Simulation summary

## Zn3AgBa2 in Fmmm, orthorhombic, neutral zinc self-interstitial, pure-element reservoirs, 24-atom supercell
HSE06 hybrid DFT results
remark: doubtful: it includes the strain energy of another functional's geometry
formation energy: 1.06 eV

## AgSc3Mg2 in P4/mmm, tetragonal, neutral hydrogen at an interstitial site, pure-element reservoirs, 24-atom supercell
DFT (PBEsol) results
formation energy: -0.49 eV

## In3AsSb2 in P1, triclinic, neutral arsenic vacancy defect, pure-element reservoirs, 36-atom supercell
DFT (PBEsol) results
remark: doubtful: a label or description may not fit the structure that was computed
formation energy: 0.40 eV

## ZrTa2MoS8 in Pmm2, neutral Ta vacancy (site 2 of 2), 24-atom cell, from the pure elements
MACE-MPA-0 (machine-learned potential) results
remark: doubtful: it includes the strain energy of another functional's geometry
formation energy: 5.22 eV

## Na3Ca2TaO6 in Fddd, neutral Ca vacancy, 24-atom cell, from the pure elements
DFT (PBEsol) results
formation energy: 9.06 eV

## Pd13Pt3 in Amm2, orthorhombic, neutral helium at an interstitial site, 32-atom supercell, Pd-rich conditions
MS-B86bl results
remark: doubtful: it includes the strain energy of another functional's geometry
formation energy: 4.04 eV

## MoTa4Se10 in Cm, monoclinic, neutral selenium vacancy defect (site 1 of 10), pure-element reservoirs, 45-atom supercell
PET-OMat-S (machine-learned potential) results
remark: doubtful: it includes the strain energy of another functional's geometry
formation energy: 2.98 eV

## SrCo3B2 in P6/mmm, neutral B vacancy, 36-atom cell, from the pure elements
HSE06 hybrid DFT results
remark: doubtful: it includes the strain energy of another functional's geometry
formation energy: 2.72 eV

## RhIr5Hf6 in P-1, triclinic, neutral iridium vacancy defect (next to 7 Hf and 4 Ir), pure-element reservoirs, 24-atom supercell
AM05 results
remark: doubtful: it includes the strain energy of another functional's geometry
formation energy: 2.58 eV

## TlPdY in P31m, trigonal, neutral palladium vacancy defect (next to 3 Tl and 6 Y), pure-element reservoirs, 27-atom supercell
PET-OMat-S (machine-learned potential) results
formation energy: 1.79 eV

## Ba2SrCaSe4 in P2/m, neutral Ba interstitial, 32-atom cell, from the pure elements
DFT (PBEsol) results
formation energy: 2.30 eV

## ZnRu2Ba3O9 in P-3m1, trigonal, neutral oxygen vacancy defect (next to 2 Ru), pure-element reservoirs, 30-atom supercell
DFT (PBEsol) results
formation energy: 3.82 eV

## PtZr2Ge2 in P4/mbm, tetragonal, neutral zirconium vacancy defect, pure-element reservoirs, 30-atom supercell
vdW-DF-cx results
remark: doubtful: it includes the strain energy of another functional's geometry
formation energy: 2.09 eV

## MnTlAsI6 in P312, trigonal, neutral manganese self-interstitial, pure-element reservoirs, 27-atom supercell
HSE06 hybrid DFT results
formation energy: -0.98 eV

## Mg3RhAg in Cmcm, neutral Mg vacancy (next to 2 Ag, 9 Mg and 3 Rh), 30-atom cell, from the pure elements
optB88-vdW results
remark: doubtful: it includes the strain energy of another functional's geometry
formation energy: 1.35 eV

## Ti4Rh3 in R-3, neutral Ti-on-Rh antisite, 28-atom cell, Rh-rich
DFT (PBEsol) results
formation energy: 2.31 eV

## AlInPAs in P-4m2, tetragonal, neutral antisite aluminum on the arsenic sublattice, pure-element reservoirs, 32-atom supercell
MS-B86bl results
formation energy: 2.96 eV

## NiIr9W2 in P4/mmm, tetragonal, neutral tungsten vacancy defect, pure-element reservoirs, 48-atom supercell
r2SCAN+rVV10 results
formation energy: 3.38 eV

## Al4AuSrGe2 in R-3m, rhombohedral, neutral antisite gold on the germanium sublattice, pure-element reservoirs, 32-atom supercell
BLYP results
remark: doubtful: it includes the strain energy of another functional's geometry
formation energy: -0.02 eV

## Al5NiSc3 in P31m, trigonal, neutral argon at an interstitial site, pure-element reservoirs, 27-atom supercell
DFT (PBEsol) results
formation energy: 6.13 eV

## AlCuAuMn in F-43m, cubic, neutral antisite gold on the manganese sublattice, pure-element reservoirs, 32-atom supercell
MACE-MPA-0 (machine-learned potential) results
formation energy: 0.25 eV

## In2Zn2Au4Ca3 in P-3m1, trigonal, neutral zinc self-interstitial, pure-element reservoirs, 33-atom supercell
SG4 results
remark: doubtful: it includes the strain energy of another functional's geometry
formation energy: -0.13 eV

## PH4Br in P4/nmm, tetragonal, neutral hydrogen self-interstitial, pure-element reservoirs, 48-atom supercell
SCAN+rVV10 results
remark: doubtful: it includes the strain energy of another functional's geometry
formation energy: 2.43 eV

## Sn2GeSeTe2 in P3m1, neutral Sn-on-Te antisite (site 3 of 4), 48-atom cell, from the pure elements
HSE06 hybrid DFT results
remark: doubtful: it includes the strain energy of another functional's geometry
formation energy: 1.89 eV

## Rh2PdZn9 in P4/mmm, neutral Pd vacancy, 48-atom cell, from the pure elements
r2SCAN meta-GGA results
formation energy: 1.34 eV

## GaAgSc2 in P4/mmm, tetragonal, neutral antisite silver on the gallium sublattice, pure-element reservoirs, 32-atom supercell
vdW-DF2 results
remark: doubtful: it includes the strain energy of another functional's geometry
formation energy: 0.59 eV

## CrSi in P4/nmm, neutral Cr-on-Si antisite, 32-atom cell, Cr-rich
r2SCAN meta-GGA results
formation energy: 1.59 eV

## monoclinic EuPO4, neutral europium self-interstitial, pure-element reservoirs, 24-atom supercell
r2SCAN meta-GGA results
formation energy: -2.31 eV

## NbTi2Si2 in P4/mbm, tetragonal, neutral niobium vacancy defect, pure-element reservoirs, 30-atom supercell
revTPSS results
remark: doubtful: it includes the strain energy of another functional's geometry
formation energy: 3.92 eV

## Mo2W3S5Se5 in Cm, monoclinic, neutral sulfur vacancy defect (site 1 of 5), pure-element reservoirs, 30-atom supercell
PET-OMat-S+D3(BJ) (machine-learned potential) results
formation energy: 3.56 eV

## In7P2As4Sb in P1, neutral As vacancy (site 3 of 4), 42-atom cell, from the pure elements
AM05 results
remark: doubtful: it includes the strain energy of another functional's geometry
formation energy: 2.44 eV

## ZrHg3S2Cl6 in P21/c, monoclinic, neutral zirconium vacancy defect, pure-element reservoirs, 48-atom supercell
MACE-MPA-0 (machine-learned potential) results
remark: doubtful: the cell, or its vacuum, may be too small for this result
formation energy: 10.50 eV